tetragonal ZnPb<sub>2</sub>MgS<sub>4</sub> in I-4, #82 was studied in HSE06 hybrid DFT (remark: doubtful: the cell's symmetry or starting geometry may have kept it from a lower structure), where its calculated smallest direct gap equals 2.489 eV.

MnNi in Cmmm was studied in PET-OMat-S (machine-learned potential), where its bulk modulus equals 169 GPa.

Within MS-B86bl, monoclinic NiPd<sub>2</sub>ZrSi<sub>4</sub> in Pm, #6 ((100) in-plane biaxial strain of +0.75%) is found to have a density of states within about 0.2 eV of the Fermi level of 0.369 states/eV per atom.

trigonal Ba<sub>3</sub>SSe<sub>2</sub> in P-3m1, #164 was studied in DFT-LDA, where its volume equals 33.2 Å³/atom.

monoclinic GaCoInF<sub>6</sub> in C2, #5 was studied in HISS, where its calculated band gap equals 5.22 eV.

Within r2SCAN meta-GGA, cubic Ir<sub>7</sub>Zr in Fm-3m, #225 is found to have a volume of 14.9 Å³/atom.

Within PET-MAD-S 1.6 (machine-learned potential), tetragonal TiCo<sub>2</sub>Mo in I-4m2, #119 (at p = 10 GPa) is found to have a volume of 12.2 Å³/atom.

Within PET-OMat-S (machine-learned potential), NaSbTe2 in R3m is found to have a bulk modulus of 30 GPa.

trigonal AlZnNi<sub>4</sub>Ti<sub>2</sub> in P-3m1, #164 (-2.4% axial strain in the [1-100] direction) was studied in BEEF-vdW, where its volume equals 13.4 Å³/atom.

cubic ZnPtNbLi in F-43m, #216 was studied in PET-OMat-S (machine-learned potential), where its formation energy equals -0.46 eV/atom.

Within DFT-LDA, α-cristobalite SiO<sub>2</sub> in P4<sub>1</sub>2<sub>1</sub>2, #92 (remark: doubtful: it includes the strain energy of another functional's geometry) is found to have an energy relative to the P1 structure of -43.88 meV/atom.

Within HSE06+D3, triclinic BiSbSe<sub>4</sub> in P-1, #2 is found to have a volume of 29.0 Å³/atom.

Within vdW-DF2, hexagonal InMg<sub>7</sub> in P-6m2, #187 is found to have a calculated band gap of 0.00 eV.

Within B1WC, SnHgS2 in P-3m1 is found to have a calculated band gap of 0.73 eV.

Within MS-B86bl, tetragonal Fe<sub>5</sub>Ta<sub>4</sub>Ge in P4/mmm, #123 (remark: doubtful: it includes the strain energy of another functional's geometry) is found to have a formation energy of -0.17 eV/atom.

Within r2SCAN meta-GGA, orthorhombic Co<sub>7</sub>Ti<sub>2</sub> in Fmmm, #69 (remark: doubtful) is found to have a density of states within about 0.2 eV of the Fermi level of 0.888 states/eV per atom, a spin polarisation near the Fermi level of -47.08 % and a largest spin moment on one atom of 1.816 μB.

Lu6O3N2 in C2/m (-0.75% biaxial strain in the (100) plane) was studied in r2SCAN meta-GGA, where its density of states within about 0.4 eV of the Fermi level equals 0.324 states/eV per atom, its energy relative to the unstrained cell equals 1.603 meV/atom and its mean in-plane stress, positive in tension equals -2.412 GPa.

Within v2-sregTM, rhombohedral In<sub>2</sub>B<sub>2</sub>P<sub>3</sub>Sb in R3m, #160 is found to have a density of states within about 0.2 eV of the Fermi level of 0.029 states/eV per atom.

Within r2SCAN meta-GGA, tetragonal TiW<sub>3</sub>Nb<sub>2</sub>C<sub>6</sub> in P4mm, #99 is found to have a density of 11.16 g/cm³, a mean distance to the nearest neighbour of 2.172 Å, a lattice constant a of 3.109 Å, a lattice constant c of 13.20 Å and a mean distance from the Nb site to its 6 nearest neighbours of 2.206 Å.

Within HSE06 hybrid DFT, CaCoF5 in C2/m is found to have a calculated smallest direct gap of 4.481 eV and a largest spin moment on one atom of 3.303 μB.

Within WC, cubic TlLi<sub>3</sub> in Fm-3m, #225 is found to have an elastic constant C44 of 30.67 GPa and a Poisson's ratio (Hill average) of 0.247.

Within r2SCAN meta-GGA, rhombohedral Sn<sub>3</sub>Ge<sub>5</sub> in R3m, #160 is found to have a formation energy of 0.09 eV/atom.

Within GGA-PBEsol, orthorhombic Co<sub>3</sub>Mn<sub>2</sub>Si in Cmmm, #65 ((001) in-plane biaxial strain of -1.5%) is found to have a magnetic moment of 1.50 μB/atom.

Rb3AlF6 in I4/mmm (on the lattice of Cs3AlF6) was studied in HSE06 hybrid DFT, where its calculated band gap equals 6.95 eV.